Substitutional titanium (TiTa) in tantalum (space group Im-3m) was studied in optB86b-vdW on r2SCAN geometries (remark: not checked against measurements), where its impurity formation energy of Ti with μ_Ti = E_bulk(Ti) equals 0.19 eV.
A substitutional cobalt impurity at the tungsten site (CoW) in tungsten carbide (space group P-6m2) (chemical potentials bounded by the elemental phases or spontaneous vacancy formation, competing compounds not considered) was studied in r²SCAN (remark: not checked against measurements), where its solution energy of Co under W-rich conditions, relative to bulk Co equals 3.02 eV and its solution energy of Co under C-rich conditions, relative to bulk Co equals 2.56 eV.
Within rev-vdW-DF2 on r2SCAN+rVV10 geometries, one Xe atom in amorphous hydrogenated carbon (a-C:H) containing 36 at.% hydrogen (C96H54 model) (site of lowest insertion energy in one supercell, nearest atom of the unperturbed glass 2.79 Å from its center, tightest contact Xe–H 2.85 Å) (remark: not checked against measurements; the glass is a bond-switching model) is found to have an insertion energy (from the gas phase, negative when bound) of -0.32 eV.
A substitutional cobalt impurity at the scandium site (CoSc) in scandium trialuminide (space group Pm-3m) was studied in PBEsol on r2SCAN geometries (remark: not checked against measurements), where its E_sol(Co), μ_Co = E_bulk(Co), μ_Sc = E_bulk(Sc) equals 2.25 eV.
Within PBEsol on r2SCAN geometries, W on Mo's site in MoSi2 (space group I4/mmm) (remark: not checked against measurements; may not be converged with the cell's size) is found to have an E_sol(W), μ_W = E_bulk(W), μ_Mo = E_bulk(Mo) of 0.45 eV.
One He atom in vitreous Si2N2O (site of lowest insertion energy in one supercell, nearest atom of the unperturbed glass 2.58 Å from its center, tightest contact He–O 2.60 Å) was studied in PBE0-D3(BJ) on r2SCAN+rVV10 geometries (remark: not checked against measurements; a learned potential made the glass), where its insertion energy (from the gas phase, negative when bound) equals 0.02 eV.
interstitial Cu in amorphous Ge2As3Se5 (q = +1 e, Fermi level in mid-gap, arithmetic mean over the global-minimum sites of the cells) was studied in HSE06 on r2SCAN geometries (remark: not checked against measurements; a learned potential made the glass; the guest binds to a flaw of the glass in some cells), where its insertion energy relative to an isolated Cu atom equals -3.09 eV.
Within rev-vdW-DF2 on r2SCAN+rVV10 geometries, one H2 molecule in vitreous Al3O3N (site of lowest insertion energy in one supercell, nearest atom of the unperturbed glass 2.11 Å from its center, tightest contact H–Al 2.10 Å) (remark: not checked against measurements; a learned potential made the glass; for the intact gas, which may also react with the glass) is found to have an insertion energy (from the gas phase, negative when bound) of 0.41 eV.
Within r²SCAN, a substitutional silver impurity at the carbon site (AgC) in tantalum hemicarbide (space group P-3m1) (chemical potentials bounded by the elemental phases or spontaneous vacancy formation, competing compounds not considered) (remark: not checked against measurements) is found to have a solution energy of Ag under Ta-rich conditions, relative to bulk Ag of 7.05 eV and a solution energy of Ag under C-rich conditions, relative to bulk Ag of 9.24 eV.
Within r2SCAN on r2SCAN+rVV10 geometries, one triplet O2 molecule in amorphous SiO2 (at one cell's lowest site, centred 3.18 Å from the nearest atom of the undisturbed glass, closest contact O to O 3.11 Å) (remark: not checked against measurements; a learned potential made the glass; the search can miss sites where the gas takes an electron or reacts) is found to have an insertion energy (from the gas phase, negative when bound) of -0.13 eV.
Interstitial tantalum (Ta_i) in titanium disilicide (space group Fddd) was studied in r²SCAN (remark: not checked against measurements; a lower, disordered structure isn't counted; it pushes an atom of Ti off its site), where its impurity formation energy of Ta with μ_Ta = E_bulk(Ta) equals 2.75 eV.
Within RPBE on r2SCAN geometries, a substitutional copper impurity at the hafnium site (CuHf) in hafnium carbide (space group Fm-3m) (remark: not checked against measurements) is found to have an E_sol(Cu), μ_Cu = E_bulk(Cu), μ_Hf = E_bulk(Hf) of 6.81 eV.
Within RPBE on r2SCAN geometries, an extra K atom in amorphous Ti42C17N41 (relaxed from the largest voids, mean over sites) (remark: not checked against measurements; a learned potential made the glass) is found to have a solution energy with bulk potassium as the reference state of 1.54 eV.
one extra Mg atom in phosphosilicate glass whose P:Si atomic ratio is 1:8 (q = +1 e, Fermi level in mid-gap, arithmetic mean over the global-minimum sites of the cells) was studied in HSE06 on r2SCAN geometries (remark: not checked against measurements; the glass is a bond-switching model), where its insertion energy relative to an isolated Mg atom equals -1.81 eV.
Within RPBE on rescaled r2SCAN geometries, interstitial oxygen (O_i) in pentatitanium trisilicide (space group P6_3/mcm) (energetically preferred site, O with 6 neighboring Ti, referenced to O2 gas) (remark: not checked against measurements) is found to have a heat of solution without zero-point correction of -4.84 eV and a ZPE-corrected solution energy (ZPE from r2SCAN) of -4.82 eV.
interstitial Rh in amorphous Ta2N (starting positions at the largest voids, after relaxation, mean over sites) was studied in PBEsol on r2SCAN geometries (remark: not checked against measurements; a learned potential made the glass), where its solution energy with bulk rhodium as the reference state equals -0.81 eV.
Within PBEsol on rescaled r2SCAN geometries, H bound to the Nb vacancy in niobium carbide (space group Fm-3m) (H adjacent to 1 C, relative to the defect-free crystal and gas-phase H2, pure Nb as reservoir for the removed Nb) (remark: not checked against measurements; the defect's cell may have distorted, which slightly raises its energy) is found to have a heat of solution without zero-point correction of 5.01 eV and a ZPE-corrected solution energy (ZPE from r2SCAN) of 5.13 eV.
Within r2SCAN+rVV10 on r2SCAN geometries, an extra Mo atom in organosilicate glass (SiCOH) whose bridges are one-quarter CH2 (q = +1 e, Fermi level in mid-gap, arithmetic mean over the global-minimum sites of the cells) (remark: not checked against measurements; the glass is a bond-switching model) is found to have a solution energy with bulk molybdenum as the reference state of 4.57 eV and an insertion energy relative to an isolated Mo atom of -1.42 eV.
an extra Mg atom in organosilicate glass (SiCOH) with one methyl group to three Si (charge +2, Fermi level at mid-gap, mean over cells' lowest sites) was studied in r2SCAN+rVV10 on r2SCAN geometries (remark: not checked against measurements; the glass is a bond-switching model), where its solution energy with bulk magnesium as the reference state equals 0.25 eV and its insertion energy relative to an isolated Mg atom equals -1.56 eV.
interstitial Al in amorphous TiSi2O6 (q = +3 e, Fermi level in mid-gap, arithmetic mean over the global-minimum sites of the cells) was studied in r2SCAN+rVV10 on r2SCAN geometries (remark: not checked against measurements; a learned potential made the glass), where its solution energy with bulk aluminum as the reference state equals -3.21 eV and its insertion energy relative to an isolated Al atom equals -6.95 eV.
Within r2SCAN+rVV10, one H2O molecule in amorphous hydrogenated silicon carbide (a-SiC:H) containing 42 at.% hydrogen (Si40C44H60 model) (at the minimum-energy site of one simulation cell, centre 2.94 Å from the closest atom of the guest-free glass, closest contact H···H = 2.05 Å) (remark: not checked against measurements; the glass is a bond-switching model) is found to have an insertion energy (from the gas phase, negative when bound) of -0.48 eV and a change in zero-point energy on dissolution of 0.04 eV.
Interstitial boron (B_i) in tungsten (space group Im-3m) (energetically favored site, boron surrounded by 6 W, supplied by B2H6 decomposition giving off H2) was studied in PBEsol on rescaled r2SCAN geometries (remark: the same calculation in r2SCAN missed its lab check on heats of solution), where its heat of solution without zero-point correction equals 2.24 eV and its ZPE-corrected solution energy (ZPE from r2SCAN) equals 1.95 eV.
Within r2SCAN+rVV10 on r2SCAN geometries, an extra Cu atom in organosilicate glass (SiCOH) whose bridges are one-quarter CH2 (q = +1 e, Fermi level in mid-gap, arithmetic mean over the global-minimum sites of the cells) (remark: not checked against measurements; the glass is a bond-switching model) is found to have a solution energy with bulk copper as the reference state of 2.45 eV and an insertion energy relative to an isolated Cu atom of -1.69 eV.
P bound to the Cu vacancy in copper dialuminide (space group I4/mcm) (vacancy creation plus P insertion beside 2 Cu and 8 Al, PH3 dissociating to supply P and give off H2, removed Cu at the pure element's chemical potential) was studied in r2SCAN+rVV10 on rescaled r2SCAN geometries (remark: not checked against measurements), where its heat of solution without zero-point correction equals 0.84 eV and its ZPE-corrected solution energy (ZPE from r2SCAN) equals 0.64 eV.